{"compound": "Pd7Te", "space_group": "Fm-3m", "system": "neutral Pd-on-Te antisite, 32-atom cell", "method": "PBEsol", "density of states within about 0.4 eV of the Fermi level [states/eV per atom]": 1.364}
{"compound": "triclinic Pb₇Se₂Te₅", "space_group": "P-1, triclinic", "system": "Sn-for-Pb substitution (SnPb) (site 1 of 4), on 1 of 14 sublattice sites", "method": "PET-OMat-S (machine-learned potential)", "substitution energy [eV]": 0.24}
{"compound": "(10-10)-oriented hexagonal CNb₂Ti surface", "space_group": "P6₃/mmc, hexagonal", "system": "13.3 Å thick film", "method": "r²SCAN", "surface energy [J/m2]": 2.64}
{"compound": "monoclinic C₃HgKN₃S₃", "space_group": "P2₁/m, monoclinic", "method": "MS1", "computed widest gap near the Fermi level [eV]": 2.370, "computed gap between filled and empty levels [eV]": 2.370}
{"compound": "(110)-oriented cubic CoPtSi surface", "space_group": "F-43m, cubic", "system": "3.9 Å thick film", "method": "PBEsol+SOC", "work function [eV]": 5.07}
{"compound": "SrHgSn", "space_group": "Cmc21", "system": "neutral Sr vacancy, 24-atom cell, from the pure elements", "method": "HSE06", "remark": "doubtful: it includes the strain energy of another functional's geometry", "defect formation energy [eV]": 2.40}
{"compound": "monoclinic GeSSe₃Sn", "space_group": "P2₁/m, monoclinic", "system": "atomically thin sheet, layer count 2", "method": "r²SCAN+D3(BJ)", "ionization energy [eV]": 6.12}
{"compound": "(100)-oriented orthorhombic CuGaZn₃ surface", "space_group": "Cmcm, orthorhombic", "system": "4.3 Å thick film", "method": "HSE06", "computed band gap [eV]": 0.00}
{"compound": "(001)-oriented monoclinic GeRu₂Si surface", "space_group": "P2₁, monoclinic", "system": "14.3 Å thick film", "method": "TPSS", "remark": "doubtful: it includes the strain energy of another functional's geometry", "surface energy [J/m2]": 2.38}
{"compound": "orthorhombic C₂TaZr", "space_group": "Pmmn, orthorhombic", "method": "BLYP", "density of states within about 0.2 eV of the Fermi level [states/eV per atom]": 0.284}
{"compound": "orthorhombic Se₄SnZr", "space_group": "Imm2, orthorhombic", "system": "atomically thin sheet, layer count 2", "method": "vdW-DF-cx", "remark": "doubtful", "ionization energy [eV]": 5.54}
{"compound": "(101)-oriented tetragonal GeSe₄Sn surface", "space_group": "P-42c, tetragonal", "system": "10.1 Å thick film", "method": "PET-OMAD-S (machine-learned potential)", "surface energy [J/m2]": 0.18}
{"compound": "(100)-oriented tetragonal CoPtZr₄ surface", "space_group": "I422, tetragonal", "system": "9.7 Å thick film", "method": "r²SCAN", "computed band gap [eV]": 0.00}
{"compound": "Pd2NiZn", "space_group": "P4/mmm", "system": "neutral Ni vacancy, 32-atom cell, from the pure elements", "method": "r²SCAN", "remark": "doubtful", "defect formation energy [eV]": 0.05}
{"compound": "tetragonal PdTa", "space_group": "P4/nmm, tetragonal", "system": "Mg-for-Pd substitution (MgPd), on 1 of 16 sublattice sites", "method": "HSE06", "remark": "doubtful: it includes the strain energy of another functional's geometry", "substitution energy [eV]": 1.73}
{"compound": "orthorhombic AgC₄N₃", "space_group": "Ima2, orthorhombic", "system": "Pt-for-Ag substitution (PtAg), on 1 of 6 sublattice sites", "method": "rVV10", "substitution energy [eV]": 1.13}
{"compound": "orthorhombic Mo₄NbTa₄", "space_group": "Imm2, orthorhombic", "method": "r²SCAN", "density of states within about 0.4 eV of the Fermi level [states/eV per atom]": 0.757, "energy of mixing from NbMo8 and NbTa8 in the I4/mmm structure [meV/atom]": -136.0}
{"compound": "Au5Cu", "space_group": "P-62m", "system": "neutral Au vacancy (next to 10 Au and 2 Cu), 36-atom cell, Cu-rich", "method": "MACE-MPA-0 (machine-learned potential)", "defect formation energy [eV]": 0.50}
{"compound": "Fr3LuF6", "space_group": "I4/m", "system": "neutral Lu interstitial, 30-atom cell", "method": "HSE06", "computed widest gap near the Fermi level [eV]": 5.652, "computed gap between filled and empty levels [eV]": 0.000}
{"compound": "PtS₅SeSn₂", "system": "neutral Sn vacancy (VSn) (next to 5 S and 1 Se) in a sheet, 27-atom supercell", "method": "HSE06", "ionization energy [eV]": 6.68}
{"compound": "HfRhNiZn", "space_group": "I-4m2", "system": "Mo substituting for Hf, 1 in 8", "method": "HISS", "density of states within about 0.4 eV of the Fermi level [states/eV per atom]": 0.290}
{"compound": "(110)-oriented cubic Cs₂F₆KRh surface", "space_group": "Fm-3m, cubic", "system": "6.4 Å thick film", "method": "r²SCAN", "ionization energy [eV]": 4.66}
{"compound": "hexagonal Mo₂NbSe₈V", "space_group": "P-6m2, hexagonal", "system": "Cl-for-Se substitution (Cl(Se)) (site 4 of 4), on 1 of 24 sublattice sites", "method": "r²SCAN+D3(BJ)", "lattice constant a [Å]": 3.346, "lattice constant c [Å]": 25.66, "mean distance from the doped site to its 3 nearest neighbours [Å]": 2.526, "change in volume per atom [%]": -0.279}
{"compound": "(100)-oriented tetragonal KP₂Rh₂ surface", "space_group": "I4/mmm, tetragonal", "system": "3.9 Å thick film", "method": "HSE06", "remark": "doubtful: it includes the strain energy of another functional's geometry", "surface energy [J/m2]": 1.06}
{"compound": "6R-TaS2", "space_group": "R3m", "system": "In substituting for Ta (site 1 of 2), 1 in 8", "method": "PBEsol", "density of states within about 0.4 eV of the Fermi level [states/eV per atom]": 0.442}
{"compound": "(100)-oriented orthorhombic BaNiO₅Y₂ surface", "space_group": "Immm, orthorhombic", "system": "3.7 Å thick film", "method": "r²SCAN", "remark": "not the ground state", "net moment [μB/atom]": 0.22}
{"compound": "Hf4MoPd", "space_group": "P4/mmm", "system": "Y substituting for Hf (next to 9 Hf, 1 Mo and 4 Pd), 1 in 16", "method": "OFR2", "density of states within about 0.4 eV of the Fermi level [states/eV per atom]": 1.218}
{"compound": "rhombohedral BrHHfSe", "space_group": "R3m, rhombohedral", "method": "rev-vdW-DF2", "remark": "doubtful: it includes the strain energy of another functional's geometry", "energy of formation [eV/atom]": -1.26}
{"compound": "monoclinic N₉Ta₁₇V", "space_group": "Cm, monoclinic", "method": "r²SCAN", "density of states within about 0.4 eV of the Fermi level [states/eV per atom]": 0.372}
{"compound": "(100)-oriented triclinic In₅Mg₄Zn surface", "space_group": "P-1, triclinic", "system": "10.1 Å thick film", "method": "HSE06", "remark": "doubtful: it includes the strain energy of another functional's geometry", "surface energy [J/m2]": 0.58}
{"compound": "monoclinic PdS₄Sn", "space_group": "C2/m, monoclinic", "system": "neutral S self-interstitial (Sᵢ), 36-atom supercell", "method": "optB88-vdW", "computed widest gap near the Fermi level [eV]": 0.308, "computed gap between filled and empty levels [eV]": 0.308}
{"compound": "AuSn₄", "system": "thin film exposing the (001) face, approximately 10 Å thick", "method": "PBEsol", "work function [eV]": 4.41}